Simulation summary

[PBE] tetragonal BiCa₂ (001) surface (I4/mmm), t_film = 8.5 Å: electron affinity = 2.91 eV
[PBE] HfSnO4 (P21/m): minimum nearest-neighbour distance = 2.026 Å
[PBEsol] trigonal Bi₂SrO₆ (P3̄1m): formation enthalpy = -1.46 eV atom⁻¹
[PBEsol] orthorhombic Al₂AsP (010) surface (Pmc2₁), t_film = 6.8 Å: nearest-neighbor distance averaged over all atoms = 2.378 Å, vertical distance between the film's topmost and bottommost nuclei = 5.021 Å, minimum nearest-neighbour distance = 2.355 Å
[PBE] MgCdTe2 (P3m1), (11-20) surface, 9.3 Å film: nearest-neighbor distance averaged over all atoms = 2.782 Å, vertical distance between the film's topmost and bottommost nuclei = 7.461 Å, minimum nearest-neighbour distance = 2.744 Å
[optB86b-vdW] HfV2H4 (I41/a): formation enthalpy = -0.33 eV atom⁻¹
[PBE0@PBE] triclinic PdPtSe₂S₂ (P1̄), neutral S_Se (next to 2 Pd and 1 Se), supercell of 24 atoms (remark: doubtful: the k-points may have missed a band edge, or a crossing of bands): calculated largest gap near E_F = 1.626 eV, calculated electronic gap between occupied and empty levels = 1.626 eV
[r2SCAN+D4] trigonal Hg₃Cd₃S₂Se₄ (P3m1), Br_Se (site 2 of 4), 1/12 substitution: calculated electronic gap between occupied and empty levels = 0.000 eV
[LDA] rhombohedral SnSiGe₂ (R3m): density of states within about 0.4 eV of the Fermi energy = 0.056 states/eV per atom
[PBE] tetragonal AlNO₄ (I4̄): calculated E_g^dir = 6.196 eV
[PBE+D3(BJ)] AlGa3Te2Se2 (P3m1): formation enthalpy = -0.43 eV atom⁻¹
[r2SCAN] rhombohedral In₂O₃, Pb_In, 1/12 substitution: unit cell dimension a = 5.557 Å, cell parameter along the c axis = 14.66 Å, doped-site bond distance d_avg, averaged over the 6 nearest neighbours = 2.314 Å, relative change in volume per atom = 1.903 %